Computed values

When PbHf3Se8 (Cmmm) (+0.75% uniaxial strain along [010]) is calculated with PBEsol, the longest Hf–X distance (X = first-shell neighbor) is 2.746 Å and the average lateral strain is -0.143 %.

When HfIr2NiSi4 (Pm) (+0.8% biaxial strain in the (010) plane) is calculated with PBE, the longest Hf–X distance (X = first-shell neighbor) is 3.206 Å and the ε_zz (z normal to the (010) plane) is -0.790 %.

When HfSi3O8 (C2, no. 5) (-0.8% uniaxial strain along [001]) is calculated with PBE, the longest Hf–X distance (X = first-shell neighbor) is 1.943 Å and the average lateral strain is 0.058 %.

We ran PBEsol on Hf2TiVN4 (Cmmm) (+1% biaxial strain in the (001) plane) and found that its longest Hf–X distance (X = first-shell neighbor) is 2.195 Å and its ε_zz (z normal to the (001) plane) is -0.636 %.